Formula; System; Theory; Remark; Result
Si–N bond-breaking reaction between HF2⁻ and a cluster mimicking silicon nitride (SiF3-NHSiF3) under aqueous conditions; 3 further explicit waters, etchant at 1 mol/L, associative path; B3LYP-D4/C-PCM; "this method missed its lab check; ωB97M-V's Si-N barriers are far below those from measured etch rates"; Gibbs energy rise at 25 °C (between the two points that set ωB97M-V's barrier) 41.4 kJ/mol
(10-10) face of wurtzite-phase ZnO, initially adsorbate-free, following hydrogen uptake of 11.9 atoms/nm²; 1.34 nm² cell; r²SCAN+rVV10; "a rebuilt layer, which a real surface needn't reach; from a provisional projection"; "mean ICOHP of the intact back bonds to Zn before the modification (lifted surface O bonded to 1 H of the added atoms) -2.42 eV; mean ICOHP of the intact back bonds to Zn after the modification (lifted surface O bonded to 1 H of the added atoms) -2.08 eV"